First-principles data

r2SCAN+rVV10 gives a (111)-oriented NbRuSb surface [F-43m] (remark: may be polar) a surface energy of 2.23 J/m2.

DFT-r2SCAN gives a (111)-oriented orthorhombic platinum silicide surface a surface energy of 1.35 J/m2.

r2SCAN+rVV10 predicts that a (111)-oriented half-Heusler lithium zinc antimonide surface (remark: may be polar) has a surface energy of 0.57 J/m2.

DFT-r2SCAN predicts that a (211)-oriented CaPtSi surface [P2_13] has a surface energy of 1.26 J/m2.

DFT-r2SCAN gives a (103)-oriented SmPtSi surface [I4_1md] a surface energy of 1.51 J/m2.

DFT-r2SCAN gives the (112) surface of SmPt2Si2 [P4/nmm] a surface energy of 1.34 J/m2.